Calculated properties

compound & theory & transition-state Hf–N bond length for the bond being broken [Å] & absolute value of the transition-state imaginary frequency, frozen slab [cm-1] & Q_ads^TS (Bader, net) [e] & zero-point vibrational energy correction to the forward reaction barrier [eV] \\
\hline
reaction Hf(N(CH3)2)2CpN* → Hf(N(CH3)2)CpN* + N(CH3)2* on Hf/N-terminated HfN(100) & rev-vdW-DF2 & 3.57 & 102 & -1.45 & -0.06 \\